Computed values

compound, system, theory, mean net charge of the outer water shell from IAO population analysis [e]
monoanion [W(OH)5(H2O)]⁻ in water solution, "octahedral triplet, two unpaired electrons", ωB97M-V/SMD//B3LYP-D4 with 12 explicit outer waters, -0.41